Computed values

HSE06 ΔSCF on r2SCAN+rVV10 geometries run on hydroxylated wurtzite ZnO(10-10) with 3.0 on-top OH, 3.0 μ-OH and 3.0 H2O per square nanometre, Cl atom (in Cl3Zr; bonded to Zr; accepting an H bond from O; one of 3 alike) of the adsorbed product of the step O-H* + ZrCl4 → O-ZrCl3* + HCl, at a coverage of 0.75/nm² (remark: not checked against measurements; the product may have lower forms) finished: Cl 2p3/2 core-electron binding energy shift (ΔCEBE) relative to Cl bound to Zr in an isolated ZrCl4 molecule = -2.93 eV
HSE06 ΔSCF on r2SCAN+rVV10 geometries run on (101) face of alpha-cristobalite SiO2 carrying 4.9 hydroxyls per square nanometre as single silanols, Cl atom (in ClHO2V; bonded to V) of the adsorbed product of the step O-VOCl2* + H2O → O-VOCl(OH)* + HCl (earlier: VOCl3 binds at O-H and loses Cl as HCl), at a coverage of 0.61/nm² (remark: not checked against measurements; the product may have lower forms) finished: Cl 2p3/2 core-electron binding energy shift (ΔCEBE) relative to Cl bound to V in an isolated VOCl3 molecule = -1.08 eV
PBEsol ΔSCF on r2SCAN+rVV10 geometries run on bare Pt(111) surface, Cl atom (in Cl2Si; bonded to Si; one of 2 alike) of reacted SiH2Cl2 (split into Cl2Si (on Pt) and 2 × H (on Pt)), at a coverage of 0.94/nm² (remark: not checked against measurements; other products may be lower) finished: BE(Cl 2p3/2) + Φ(adsorbate-free surface) − BE(Cl 2p3/2, Cl bonded to Si in SiH2Cl2 gas) = -1.91 eV
HSE06 ΔSCF on r2SCAN+rVV10 geometries run on bare Si(100), with buckled dimers (p(2×2)), Cl atom (bonded to Si of the surface) of reacted TaCl5 (split into Cl4Ta (on Si) and Cl (on Si)), coverage 0.85 per nm² (remark: not checked against measurements; other products may be lower) finished: Cl 2p3/2 chemical shift referenced to gas-phase TaCl5, mean of 5 Cl bonded to Ta = -2.07 eV
r2SCAN ΔSCF on r2SCAN+rVV10 geometries run on clean GaAs(110), Cl atom (bonded to As of the surface) of reacted Cl2 (split into Cl (on As) and Cl (on Ga)), at a coverage of 0.74/nm² (remark: not checked against measurements; other products may be lower) finished: Cl 2p3/2 binding energy minus that of Cl bonded to Cl in gaseous Cl2 = -4.24 eV, initial-state (IS) contribution to the Cl 2p3/2 core-electron binding energy (CEBE) shift from Cl bound to another Cl atom in gaseous Cl2 = -1.28 eV, screening contribution to the Cl 2p3/2 binding energy shift vs. Cl bonded to Cl in gaseous Cl2 = -2.96 eV
HSE06 ΔSCF on r2SCAN+rVV10 geometries run on clean InP(110), Cl atom (in Cl3Si; bonded to Si; one of 3 alike) of reacted SiCl4 (split into Cl3Si (on P) and Cl (on In)), at a coverage of 0.68/nm² (remark: not checked against measurements; other products may be lower) finished: Cl 2p3/2 core-electron binding energy shift (ΔCEBE) relative to Cl bound to Si in an isolated SiCl4 molecule = -1.67 eV
HSE06 ΔSCF on r2SCAN+rVV10 geometries run on pristine (001) facet of m-HfO2, Cl atom (bonded to Si, and to 2 Hf of the surface; one of 2 alike) of intact adsorbed Si2Cl6, at a coverage of 0.95/nm² (remark: not checked against measurements; the surface is metastable, as it has a lower form; at best metastable, as a reacted form is lower) finished: Cl 2p3/2 core-electron binding energy shift (ΔCEBE) relative to Cl bound to Si in an isolated Si2Cl6 molecule = -1.73 eV
HSE06 ΔSCF on r2SCAN+rVV10 geometries run on bare 4H-polytype SiC(11-20), Cl atom (in Cl3Si; bonded to Si; one of 2 alike) of reacted SiCl4 (split into Cl3Si (on C and Si) and Cl (on Si)), at a coverage of 0.93/nm² (remark: not checked against measurements; other products may be lower) finished: Cl 2p3/2 core-electron binding energy shift (ΔCEBE) relative to Cl bound to Si in an isolated SiCl4 molecule = -1.07 eV
HSE06 ΔSCF on r2SCAN+rVV10 geometries run on AlN(0001) slab with a mixed top termination of 75% Al–OH and 25% Al–H2O, Cl atom (bonded to Al; accepting an H bond from O; one of 3 alike) of intact adsorbed AlCl3, at a coverage of 1.00/nm² (remark: not checked against measurements; the slab has an unscreened polarization field; the surface is metastable, as it has a lower form; a bond of the surface opens) finished: Cl 2p3/2 core-electron binding energy shift (ΔCEBE) relative to Cl bound to Al in an isolated AlCl3 molecule = -3.84 eV
r2SCAN ΔSCF on r2SCAN+rVV10 geometries run on adsorbate-free (111) surface of CoSi2 with Si/Co/Si as its top three atomic layers, Cl atom (bonded to Mo) of intact adsorbed MoOCl4, at a coverage of 0.91/nm² (remark: not checked against measurements; partly dissociated, with a bond stretched by over 18%; at best metastable, as a reacted form is lower; a charge-transfer final state, so the main line may lie higher) finished: BE(Cl 2p3/2) + Φ(adsorbate-free surface) − BE(Cl 2p3/2, Cl bonded to Mo in MoOCl4 gas) = -2.95 eV, electronic relaxation part of the work-function-corrected chlorine 2p3/2 XPS shift vs. Cl attached to Mo in MoOCl4 vapour (Φ of the adsorbate-free surface added) = -2.06 eV
r2SCAN ΔSCF on r2SCAN+rVV10 geometries run on bare θ-TaN(0001), ending in Ta, Cl atom (bonded to 3 Ta of the surface) of reacted SiMe3Cl (split into C2H6Si (on Ta), CH3 (on Ta) and Cl (on Ta)), at a coverage of 1.12/nm² (remark: not checked against measurements; the surface is metastable, as it has a lower form; other products may be lower) finished: core-level Cl 2p3/2 binding-energy shift (relative to Cl bonded to Si in gaseous SiMe3Cl, after adding the adsorbate-free surface's work function) = -0.48 eV, initial-state part of the Cl 2p3/2 shift (relative to Cl bonded to Si in gaseous SiMe3Cl, after adding the adsorbate-free surface's work function) = 2.75 eV, final-state (screening) part of the Cl 2p3/2 shift (relative to Cl bonded to Si in gaseous SiMe3Cl, after adding the adsorbate-free surface's work function) = -3.23 eV
RPBE ΔSCF on r2SCAN+rVV10 geometries run on bare Ir(111) surface, Cl atom (bonded to Si) of intact adsorbed SiMe2Cl2, at a coverage of 0.98/nm² (remark: not checked against measurements; at best metastable, as a reacted form is lower; the hole is probably overscreened in this small cell; a charge-transfer final state, so the main line may lie higher) finished: core-level Cl 2p3/2 binding-energy shift (relative to Cl bonded to Si in gaseous SiMe2Cl2, after adding the adsorbate-free surface's work function) = -0.51 eV
PBEsol ΔSCF on r2SCAN+rVV10 geometries run on bare bixbyite In2O3(111), Cl atom (bonded to Mo, and to In of the surface) of intact adsorbed MoO2Cl2, coverage 0.56 per nm² (remark: not checked against measurements; at best metastable, as a reacted form is lower) finished: Cl 2p3/2 core-electron binding energy shift (ΔCEBE) relative to Cl bound to Mo in an isolated MoO2Cl2 molecule = -2.07 eV
PBEsol ΔSCF on r2SCAN+rVV10 geometries run on hydroxylated monoclinic ZrO2(-111), with 4.5 bridging OH per nm², Cl atom (bonded to Si; accepting an H bond from O) of intact adsorbed Si2Cl6, coverage 0.75 per nm² (remark: not checked against measurements; partly dissociated, with a bond stretched by over 18%; a bond of the surface opens) finished: Cl 2p3/2 core-electron binding energy shift (ΔCEBE) relative to Cl bound to Si in an isolated Si2Cl6 molecule = -3.38 eV
PBEsol ΔSCF on r2SCAN+rVV10 geometries run on hydroxylated α-Al2O3(0001), with 15.3 bridging OH per nm², Cl atom (bonded to Sn; accepting 2 H bonds from O; one of 2 alike) of intact adsorbed SnCl2, coverage 0.73 per nm² (remark: not checked against measurements) finished: Cl 2p3/2 core-electron binding energy shift (ΔCEBE) relative to Cl bound to Sn in an isolated SnCl2 molecule = -2.95 eV
PBEsol ΔSCF on r2SCAN+rVV10 geometries run on clean anatase TiO2(101), Cl atom (bonded to Si) of intact adsorbed SiHCl3, at a coverage of 0.86/nm² (remark: not checked against measurements; at best metastable, as a reacted form is lower) finished: Cl 2p3/2 core-electron binding energy shift (ΔCEBE) relative to Cl bound to Si in an isolated SiHCl3 molecule = -0.52 eV